Simulation summary

Formula; Symmetry; Theory; Remark; Formation energy [eV/atom]
Mn₂Hg₂S₃Te; Pmmm; r2SCAN meta-GGA; not the ground state; -0.39
Ti₂NbTe₄ (titanium niobium telluride); C2/m; RPA@PBEsol; doubtful: it includes the strain energy of another functional's geometry; -0.68